First-principles data

formula, symmetry, case, functional, remark, result
TiRh3, Pm-3m, -, RPBE, not checked against measurements, "resistivity–mean free path product, constant-λ approximation 7.13 ×10⁻¹⁶ Ω m²"
tetragonal (P42/nmc) HfO2 with Al on 6.25% of the cation sites and V on 6.25% of the cation sites, -, "stress-free, one quasi-random Hf28Al2V2O64 cell", DFT-LDA, "the same calculation in r2SCAN+rVV10 missed its lab check; the tetragonal cell is distorted, and is tetragonal only on average", "εr^S (static, mean) 31.7; lowest principal clamped static permittivity ε^S 19.4; middle eigenvalue of the static dielectric tensor at fixed strain 36.3; largest eigenvalue of the static dielectric tensor at fixed strain 39.3"
"β-Si₃N₄(101̄0) after exchange of 3.0 N/nm² for F at a F:N ratio of 3:1, starting from the bare surface", -, "removal of one surface atom as SiF4(g), cell area 1.32 nm²", HSE06//r2SCAN+rVV10, "not checked against measurements; a rebuilt layer, which a real surface needn't reach; an upper bound", "E_rem, lowest value among the sites found, any ligands sourced from the surface 5.74 eV"
hydrogen ad-atom on a single freestanding sheet of 2H-phase WTe₂, -, -, HSE06 hybrid DFT, "the same atoms are lower as another defect; such sites, shapes and spins missed their lab check", net spin magnetic moment (q = +1) 0.0 μ_B; d_min(H–W) in charge state +1 1.74 Å; perpendicular height of the H atom above the sheet's outermost atomic plane for q = +1 0.01 Å; Bader charge of the H atom in charge state +1 -0.23 e; net spin magnetic moment (q = 0) 1 μ_B; d_min(H–W) in charge state 0 1.69 Å
transformation of HF plus SiH(OH)₂(GeH₃) into SiHF(OH)₂ plus GeH₄ under aqueous conditions, -, "purely implicit solvation in pure water, undissociated molecules at 1 M", ωB97M-V/C-PCM//B3LYP-D4, checked against only a few measurements, G(products) − G(reactants) at 25 °C -151.3 kJ mol⁻¹
*SiBr₂CH₃ → *SiBrCH₃ + *Br on NbSi₂(101̄2) (Si-terminated), -, -, RPBE//rev-vdW-DF2, "no saddle, as the path falls straight to the products", "maximum energy along the proposed reaction path, relative to the adsorbed reactant 0.15 eV"
α-cristobalite SiO₂(101) slab terminated by 2.4 Me3SiO and 2.4 OH groups per nm² of surface, -, "C atom (in C2H4O; bonded to H, O and C, and to C of the surface) of reacted MeCHO (turned into C3H7O (with CH3 from the slab, on Si)), adsorbate coverage of 0.61 per nm²", PBEsol ΔSCF on r2SCAN+rVV10 geometries, not checked against measurements; one of several forms of this termination; other products may be lower, "core-level C 1s binding-energy shift (relative to C bonded to H, O and C in gaseous MeCHO) -2.39 eV"
SiC, P63mc, "4H polytype, in compression along [0001], other stresses relaxed", r2SCAN meta-GGA, -, Si-C bond length (most elongated or least shortened bond) under a compressive strain of 10% 1.858 Å; Si-C bond length (most elongated or least shortened bond) under a compressive strain of 12% 1.855 Å; Si-C bond length (most elongated or least shortened bond) under a compressive strain of 14% 1.853 Å; Si-C bond length (most elongated or least shortened bond) under a compressive strain of 16% 1.853 Å; Si-C bond length (most elongated or least shortened bond) under a compressive strain of 18% 1.855 Å; Si-C bond length (most elongated or least shortened bond) under a compressive strain of 20% 1.861 Å
"a stack of MoS2, MoS2 and WS2 (bottom to top) in AbA BaB AbA stacking", -, "sites lettered from the bottom, anions in capitals, strained to a common lattice", HSE06-D3(BJ) on r2SCAN+rVV10 geometries, not checked against measurements, potential step ΔV (upper minus lower vacuum) 23.8 mV; vertical electric polarisation P_2D (upwards taken as positive) 0.211 pC/m
initially clean Ru(101̄0) after adsorption of 1.1 O atoms per nm², -, "removal of one surface atom as Ru(g), cell area 0.92 nm²", rev-vdW-DF2//r2SCAN+rVV10, not checked against measurements; an upper bound; its electronic state is in doubt; r2SCAN+rVV10's magnetism here may be an artefact, "E_rem, lowest value among the sites found, any ligands sourced from the surface 8.30 eV"
"acetylacetone (enol) adsorbed on Si0.5Ge0.5(100)-(2×1), with one H on each dimer atom", -, "molecular adsorption, coverage 0.82 nm⁻²", r2SCAN+rVV10, "not checked against measurements; one random arrangement of the alloy; at best metastable, as a reacted form is lower in r2SCAN+rVV10", E_ads (negative for stable adsorption) -0.43 eV
*CH₃CH₂CH₂CH₂ → *CH₃CH₂CH₂CH + *H on RuAl(100) (Al-terminated), -, -, harmonic transition-state theory on RPBE//rev-vdW-DF2, -, "log10 of the forward rate constant in s⁻¹ at 200 °C -6.3; log10 of the forward rate constant in s⁻¹ at 300 °C -2.9; log10 of the forward rate constant in s⁻¹ at 400 °C -0.6; log₁₀(k_−1/s⁻¹), reverse step, per site with θ = 1 for each reacting adsorbate, T = 300 °C 2.7"
"Si(100)-(2×1), with one F on each dimer atom", -, "etch step (*O)(*Si)(*SiF)SiF + HF(g) → (*O)(*SiF)SiF2 + *SiH (HF breaking the Si-Si back bond; O inserted in one of its back bonds), 1.18 nm² cell", HSE06-D3(BJ)//r2SCAN+rVV10, r2SCAN+rVV10 missed its lab check on barriers, energy barrier from the adsorbed reactants to the transition state 1.60 eV; barrier height relative to the separated reactants 1.24 eV; backward barrier 2.50 eV
the gas-phase reaction SiI3N(CH3)2 → CH3NCH2 + SiHI3, -, -, ωB97M-V//PBE0-D3(BJ), this method missed its lab check on main-group barriers, "ΔH‡(298 K), single step 298.3 kJ mol⁻¹"
a-HfO₂/a-SiO₂ stack, -, O atom (bonded to 3 Hf at 2.04 to 2.16 Å; 1.8 Å from the defect's centre; 3.4 Å into the amorphous HfO2 from the interface) at an O vacancy (charge +2; 2.7 Å into the amorphous HfO2 from the interface) in a stack, HSE06 ΔSCF, atoms' shifts narrowly missed their lab check; one small model of the interface; includes a wider rearrangement of the stack, O 1s XPS peak shift toward higher binding energy from the average position inside the amorphous HfO₂ before the defect is introduced 0.88 eV
the gas-phase reaction AlEt3(NH3) → AlEt3 + NH3, -, -, a collision-limit estimate on ωB97M-V//PBE0-D3(BJ), not checked against measurements, log10 of an upper bound on the high-pressure rate constant in s⁻¹ at 200 °C 6.6; log10 of an upper bound on the high-pressure rate constant in s⁻¹ at 300 °C 8.4; log10 of an upper bound on the high-pressure rate constant in s⁻¹ at 400 °C 9.7
indium phosphide (InP), F4̄3m, "90-degree Shockley partial, Burgers vector 1/6⟨112⟩, line along ⟨110⟩, glide plane (111), core structure: glide set, with the single-period reconstruction, dipole array with cores 20 Å apart", r2SCAN meta-GGA, not checked against measurements, minimum In-P bond length in the P core 2.50 Å; d_max(In–P) at the P core 2.72 Å; length of the P-P bond at the P dislocation core 2.24 Å
underdense amorphous InGaZnO₄ of density 5.53 g/cm³, -, "In atom (bonded to 5 O; to 4 O without the defect; 2.98 Å from the defect) at interstitial H (charge -1; as a hydroxyl; nearest metals Ga at 2.6 Å, Ga at 2.7 Å, Zn at 2.8 Å, In at 2.9 Å and In at 3.0 Å)", r2SCAN meta-GGA, "not checked against measurements; a learned potential made the glass; metals trap two of the electrons, and in HSE06 such forms are almost never as stable as charge +1; includes a lasting rearrangement of the glass; without the cell's charged background, about 0.2 eV higher per unit of positive charge; with the core hole its sign may differ", "In 1s binding energy shift without final-state effects, relative to the In average in the defect-free film -0.23 eV; initial-state In 1s core-level binding energy shift relative to the same atom in the defect-free structure -0.37 eV"
gas-phase ion-pair dissociation e⁻ + SnH(NH₂)₃ → Sn(NH₂)₃⁺ + H⁻ + e⁻, -, -, B2GP-PLYP-D3(BJ)//ωB97X-D3(BJ), not checked against measurements; a structure keeps a stray imaginary mode, thermochemical onset at 0 K 8.95 eV
gaseous tBuOH, -, name: tert-butanol, ωB97M-V//ωB97X-D3(BJ), -, IE_v 10.18 eV; IP_ad 9.60 eV
monoclinic (P21/c) HfO2 with Sn on 6.25% of the cation sites, -, "clamped to the polar phase's (111) plane at +2% biaxial strain, in its own lowest orientation, one quasi-random Hf30Sn2O64 cell", r2SCAN meta-GGA, not checked against measurements, "εr^S (static, mean) 18.5; clamped out-of-plane static dielectric constant, long axis tilted ~55° and 2-fold axis ~55° from the film normal, the normal lying within the obtuse angle 19.3; ⟨ε∞⟩ 4.68; lowest principal clamped static permittivity ε^S 15.3; middle eigenvalue of the static dielectric tensor at fixed strain 19.6; largest eigenvalue of the static dielectric tensor at fixed strain 20.5"
elementary step CH₃OH* → CH₃* + OH* over the Si termination of C49-TiSi₂(021) indexed with a < c < b, -, -, harmonic transition-state theory on rev-vdW-DF2, "this method missed its lab check on barriers; a structure isn't fully relaxed; a lower path, on which other bonds change too, may exist", "log10 of the forward rate constant in s⁻¹ at 200 °C 7.1; log10 of the forward rate constant in s⁻¹ at 300 °C 8.2; log10 of the forward rate constant in s⁻¹ at 400 °C 9.0; log₁₀(k_−1/s⁻¹), reverse step, per site with θ = 1 for each reacting adsorbate, T = 300 °C -11.0; common logarithm of the reaction probability per molecule striking the surface from the gas at 300 °C -3.7"
cyclic adsorbate CH(SiCl₃)CHCHCHCH on the Si termination of hexagonal MoSi₂(101̄1), -, -, rev-vdW-DF2, -, minimum adsorbate–surface C–Si distance 1.94 Å; longest chlorine-silicon bond length in the adsorbate 2.06 Å; adsorbate Si–C bond length 1.87 Å; maximum C–C bond distance in the adsorbate 1.56 Å
amorphous TiO2 with 4.1 OH per nm², -, "reaction O-H* + Ti(NMe2)4 → O-Ti(NMe2)3* + HNMe2 (Ti(NMe2)4 = tetrakis(dimethylamido)titanium), 1.46 nm² cell", optB88-vdW//r2SCAN+rVV10, not checked against measurements; one patch of a glass that a learned potential made, reaction energy from the separated reactants to the adsorbed products -2.54 eV; net reaction energy with reactants and products at infinite separation -1.90 eV; energy required to desorb the gaseous product 0.64 eV